DFT results

| Compound | System | Theory | Remark | Smallest bond length d(Ru–Al) [Å] | Maximum Ru–Al bond length [Å] | Shortest Ru-Ru bond distance [Å] | Longest Ru–Ru bond [Å] | Ru(surface)-Cl(adsorbate) bond distance [Å] |
|---|---|---|---|---|---|---|---|---|
| clean RuAl(110) | surface Ru atom (bonded to 6 Al and 4 Ru, and to Cl of the adsorbate; level with the adsorbate-free surface's top heavy atom; one of 4 alike) beside intact adsorbed TiCl4, coverage 1.00 per nm² | r²SCAN+rVV10 | partly dissociated, with a bond stretched by over 18%; at best metastable, as a reacted form is lower | 2.57 | 2.60 | 2.97 | 2.99 | 2.74 |